First-principles data

## PhEt adsorbed on Ru(10-15), PhEt: ethylbenzene
rev-vdW-DF2 results
minimum adsorbate–surface C–Ru distance: 2.18 Å
d_max(C-C) within the adsorbate: 1.53 Å